Simulation summary

orthorhombic LaAu₂ (space group Imma, no. 74), (1 1 0)-oriented surface, 7.8 Å film / r²SCAN / calculated VBM–CBM gap: 0.0 eV